Computed values

At the PBEsol+D3 level, a nanosheet of BiSbTe3 in C2/m, #12 (2-layer stack) shows a hole mass (harmonic mean over directions) of 0.209 m_e. According to DFT (PBEsol), Al4P3As in Cm has a hole mass (harmonic mean over directions) of 0.315 m_e, a shear modulus (Hill average) of 44.16 GPa and a Young's modulus (Hill average) of 112.5 GPa. At the DFT (PBEsol) level, ordered InGa0.5Al0.5O3 in Cm, #8 (remark: doubtful) shows a hole mass (harmonic mean over directions) of 0.768 m_e. At the PBE+D3 level, a nanosheet of BiSb3Te6 in Cm, #8 (3-layer stack) shows a hole mass (harmonic mean over directions) of 0.307 m_e. According to DFT (LDA), F4GaK in I-4m2, #119 has a hole mass (harmonic mean over directions) of 3.719 m_e. At the LDA+SOC level, La2SSe2 in P-6m2 shows a hole mass (harmonic mean over directions) of 0.427 m_e. At the PBEsol+U level, GeMgO6Ti2 in R3, #146 shows a hole mass (harmonic mean over directions) of 4.001 m_e. At the DFT (PBE) level, Ag3Ge2NaS6 in P1, #1 shows a hole mass (harmonic mean over directions) of 1.515 m_e.